Calculated properties

At the r²SCAN with HSE06 band edges level, a Ho/AlSb(110) stack (remark: this method failed a lab check: a barrier's change between two contacts on one III–V crystal; this method failed a lab check: a barrier's change between two nitrides or other such compounds on Si or Ge; 4f levels left out) shows an electron barrier of 0.70 eV and a hole barrier of 0.87 eV. According to a dielectric-dependent hybrid with spin–orbit coupling, an YAl0.5Sc0.5O3/Na0.5Ag0.5SbO3 heterostructure, coherently strained to (001)-oriented YAl0.5Sc0.5O3 (remark: this method failed a lab check: barrier for electrons) has an electron barrier from the first layer into the second of -4.608 eV.